formula; symmetry; case; method; remark; result
Nb7Ni6; R-3m; at 5 GPa; PBEsol; -; volume 14 Å³ per atom
Mo3SSe5; Cm, #8; +0.75% (001) biaxial strain; HSE06+D3(BJ); -; calculated smallest direct gap 1.908 eV
Cu4P2O9; Pnma; -; PBEsol; -; largest spin moment on one atom 0.552 μB
ZnPbMg2Te4; Pm, #6; -; PET-MAD-S 1.6 (machine-learned potential); -; volume 34 Å³ per atom
Mo3NbSe7Te; P3m1, #156; +2% (0001) biaxial strain; r2SCAN-L; doubtful: the average over energy may be far from the value at the Fermi level itself, and can even change the other way; density of states within about 0.4 eV of the Fermi level 0.254 states/eV per atom
PtW3; Pm-3n, #223; ε_biax = +2% in the (001) plane, all other strains zero; PET-OMAD-S (machine-learned potential); -; "energy relative to the unstrained cell 26.56 meV/atom; mean in-plane stress, positive in tension 13.06 GPa"
B4Al3NAs6; R3m, #160; -; PET-OMat-S (machine-learned potential); without LO-TO splitting; highest zone-center phonon frequency 945 cm⁻¹
SnGe5C2; Pmm2, #25; -; vdW-DF3-opt2; -; calculated band gap 0.0 eV
SnSc6Te4S; C2/m, #12; -; LDA; -; volume 23 Å³ per atom
Ni7PdPtFe3; Fmmm, #69; 80% unlike-species pairs, Fmmm ordering; PBEsol; -; volume 11 Å³ per atom
AlRuZr4C2; P-6m2, #187; at p = 8 GPa; PBEsol; -; volume 15 Å³ per atom
SnIrMn2Sc3Ge2; Amm2, #38; under uniaxial strain of +4.5% in the [010] direction; PBEsol+DMFT; -; calculated band gap 0.0 eV
AuSrP; I-4m2, #119; -; r²SCAN; -; volume 23 Å³ per atom
Ta3N5; Cmcm; +4.5% shear strain between [001] and [010]; r²SCAN; -; "mean distance to the nearest neighbour 1.992 Å; shortest distance from Ta to its first shell of neighbours 1.947 Å; longest distance from Ta to its first shell of neighbours 2.294 Å"
Sn4Mn; Fmmm, #69; -; WC; -; "density of states within about 0.4 eV of the Fermi level 0.544 states/eV per atom; largest spin moment on one atom 2.611 μB"
Hg3GeO4; P1; -; r2SCAN+D3(BJ); -; mean electron effective mass 0.58 electron masses